First-principles data

## YMgAl4 (space group F-43m)
N12 results
lowest zone-center optical phonon frequency (negative if imaginary): 174.2 1/cm

## F2O6P2Ti (space group P-3m1, #164), (0001) plane strained biaxially by -0.75%
SevenNet-l3i5+D3(BJ) (machine-learned potential) results
lowest zone-center optical phonon frequency (negative if imaginary): -68.66 1/cm

## AsIn3P2 (space group P3m1, #156)
DFT (r2SCAN) results
lowest zone-center optical phonon frequency (negative if imaginary): 44.72 1/cm
average lattice thermal conductivity at 300 K: 32.89 W/mK
lattice thermal conductivity κ_⊥ (normal to c) at 300 K: 33.25 W/mK
phonon thermal conductivity along the c-axis at 300 K: 32.17 W/mK
average lattice thermal conductivity of the isotopically pure crystal at 300 K: 33.00 W/mK

## CoMoNbTi (space group F-43m, #216)
DFT-PBEsol results
lowest zone-center optical phonon frequency (negative if imaginary): 202.3 1/cm

## CsF5Pb2 (space group I4/mmm, #139), +1.6% [100] uniaxial strain
DFT (r2SCAN) results
lowest zone-center optical phonon frequency (negative if imaginary): 50.38 1/cm
direction-averaged optical dielectric constant: 3.109
orientationally averaged refractive index in the long-wavelength limit: 1.763

## AlF6Y (space group Fm-3m, #225)
DFT (r2SCAN) results
lowest zone-center optical phonon frequency (negative if imaginary): -25.42 1/cm

## HfRhNiZn (space group I-4m2)
DFT-PBEsol results
lowest zone-center optical phonon frequency (negative if imaginary): 135.2 1/cm
ρ_ph(300 K) in the ab plane: 37.14 micro-ohm cm
phonon contribution to the c-axis resistivity at 300 K: 4.984 micro-ohm cm
electron-phonon coupling constant λ: 0.219
electron mean free path at 300 K: 11.45 nm

## BiMgSbSn (space group R3m, #160)
DFT-PBEsol results
lowest zone-center optical phonon frequency (negative if imaginary): 23.91 1/cm

## CaZnP (space group C2/m)
PET-OMat-S (machine-learned potential) results
lowest zone-center optical phonon frequency (negative if imaginary): 111.3 1/cm

## Ga2MnS4 (space group I-4, #82), (001) plane strained biaxially by +3%
DFT-PBEsol results
lowest zone-center optical phonon frequency (negative if imaginary): 101.0 1/cm

## tetragonal PtS, -0.5% [100] uniaxial strain
GFN1-xTB (tight binding) results
lowest zone-center optical phonon frequency (negative if imaginary): 75.90 1/cm

## LaSe2 (space group Immm, #71), (010) plane strained biaxially by +0.75%
DFT (r2SCAN) results
lowest zone-center optical phonon frequency (negative if imaginary): -27.71 1/cm
direction-averaged optical dielectric constant: 6.490
orientationally averaged refractive index in the long-wavelength limit: 2.548

## ClO2Rb (space group Cmcm, #63), keeping the KO2Cl lattice
r2SCAN+D4 results
lowest zone-center optical phonon frequency (negative if imaginary): 40.56 1/cm
direction-averaged optical dielectric constant: 2.678
orientationally averaged refractive index in the long-wavelength limit: 1.637

## TiWSi (space group P4/nmm)
PET-OMat-S (machine-learned potential) results
lowest zone-center optical phonon frequency (negative if imaginary): 131.0 1/cm

## F2HK (space group P63/mmc, #194)
DFT-PBEsol results
lowest zone-center optical phonon frequency (negative if imaginary): 34.27 1/cm
direction-averaged optical dielectric constant: 1.719
orientationally averaged refractive index in the long-wavelength limit: 1.311
birefringence (n_e − n_o): 0.047
observed: F2HK (I4/mcm): refractive index = 1.342 (single crystal, at 589 nm, along c)

## CsMgRbSe2 (space group I-4m2, #119)
DFT-PBEsol results
lowest zone-center optical phonon frequency (negative if imaginary): -69.87 1/cm
onset energy of strong light absorption (abs. coeff. 10/μm): 2.361 eV
power reflection coefficient at 589 nm: 22.08 %
real part of the complex refractive index at 589 nm: 2.742
589 nm extinction coefficient: 0.269
real part of the complex refractive index at 193 nm: 1.337

## Au3Hf2Mg (space group P4/mmm, #123)
DFT (r2SCAN) results
lowest zone-center optical phonon frequency (negative if imaginary): 49.87 1/cm

## Mg3Pb3Se5Te (space group P3m1, #156), keeping the Cd3Mg3Se5Te lattice
MACE-MPA-0 (machine-learned potential) results
lowest zone-center optical phonon frequency (negative if imaginary): -33.49 1/cm

## CdMoN2 (space group P63/mmc, #194)
DFT-PBEsol results
lowest zone-center optical phonon frequency (negative if imaginary): 37.99 1/cm

## Cl3HHg (space group P-1, #2), under an applied pressure of 1.5 GPa
HSE06+D3 results
lowest zone-center optical phonon frequency (negative if imaginary): 22.26 1/cm

## Co7Cu (space group Fm-3m, #225)
DFT-PBEsol results
lowest zone-center optical phonon frequency (negative if imaginary): 122.7 1/cm

## Ir7NiTa4 (space group C2/m, #12)
DFT (r2SCAN) results
lowest zone-center optical phonon frequency (negative if imaginary): 61.25 1/cm

## CaCsP (space group P4/nmm, #129), (001) plane strained biaxially by -1%
DFT (r2SCAN) results
lowest zone-center optical phonon frequency (negative if imaginary): 51.17 1/cm
direction-averaged optical dielectric constant: 5.238
orientationally averaged refractive index in the long-wavelength limit: 2.289
birefringence (n_e − n_o): -0.038

## AlAuNb (space group P63/mmc, #194)
DFT (LDA) results
lowest zone-center optical phonon frequency (negative if imaginary): 73.91 1/cm

## Ti2AlN (space group P63/mmc), +2% uniaxial strain along [1-100], other dimensions held
hybrid DFT (HSE06) results
lowest zone-center optical phonon frequency (negative if imaginary): 108.4 1/cm

## CdGePAs (space group I212121)
PET-OMat-S+D3(BJ) (machine-learned potential) results
lowest zone-center optical phonon frequency (negative if imaginary): 44.68 1/cm

## ordered Mg0.5Cd0.5O (space group R-3m, #166), (0001) plane strained biaxially by +1.6%
DFT (r2SCAN) results
lowest zone-center optical phonon frequency (negative if imaginary): 159.8 1/cm
average lattice thermal conductivity at 300 K: 7.343 W/mK
lattice thermal conductivity κ_⊥ (normal to c) at 300 K: 7.391 W/mK
phonon thermal conductivity along the c-axis at 300 K: 7.247 W/mK
average lattice thermal conductivity of the isotopically pure crystal at 300 K: 7.502 W/mK

## AsB4PSb2 (space group R3m, #160)
DFT (r2SCAN) results
lowest zone-center optical phonon frequency (negative if imaginary): 82.59 1/cm

## Gd3KNa2S6 (space group C2/m, #12)
SevenNet-0 (machine-learned potential) results
lowest zone-center optical phonon frequency (negative if imaginary): 67.16 1/cm

## HfZnZr (space group I4mm, #107), keeping the ZrTiZn lattice
PET-MAD-S 1.6 (machine-learned potential) results
lowest zone-center optical phonon frequency (negative if imaginary): 145.2 1/cm

## CuLi2RbSe2 (space group I4mm, #107)
DFT-PBEsol results
lowest zone-center optical phonon frequency (negative if imaginary): 12.46 1/cm
direction-averaged optical dielectric constant: 4.520
onset energy of strong light absorption (abs. coeff. 10/μm): 3.018 eV
power reflection coefficient at 589 nm: 17.81 %
real part of the complex refractive index at 589 nm: 2.461
589 nm extinction coefficient: 0.000

## Cu2HgGeTe2SSe (space group Cm), +2.4% uniaxial strain along [001], other dimensions held
PET-MAD-S 1.6 (machine-learned potential) results
lowest zone-center optical phonon frequency (negative if imaginary): 29.16 1/cm